Computed values

| formula | space group | theory | result |
|---|---|---|---|
| ZrZn$_{2}$Sb | I$\bar{4}$m2 | PBEsol | lowest zone-centre optic mode frequency (negative when imaginary) 80.19 1/cm; phonon-limited in-plane resistivity ρ$_{ab}$ at room temperature 20.78 micro-ohm cm; c-axis ρ$_{e}$-ph at room temperature 33.60 micro-ohm cm; electron-phonon coupling constant λ 0.334; average distance an electron travels between collisions at room temperature 7.710 nm |
| Mg$_{2}$PN$_{3}$ | Cmc2$_{1}$ | PBEsol | lowest zone-centre optic mode frequency (negative when imaginary) 229.9 1/cm; isotropic average of the lattice thermal conductivity tensor at room temperature 25.31 W/(m·K); isotropic average of the lattice thermal conductivity tensor at room temperature in the absence of isotopic disorder 25.94 W/(m·K) |
| In3AlN3Sb | Cm | HSE06 | lowest zone-centre optic mode frequency (negative when imaginary) 77.75 1/cm |
| half-Heusler NbRhSn | - | PET-MAD-S 1.6+D3(BJ) (machine-learned potential) | lowest zone-centre optic mode frequency (negative when imaginary) 192.2 1/cm; isotropic average of the lattice thermal conductivity tensor at room temperature 14.96 W/(m·K); isotropic average of the lattice thermal conductivity tensor at room temperature in the absence of isotopic disorder 15.25 W/(m·K) |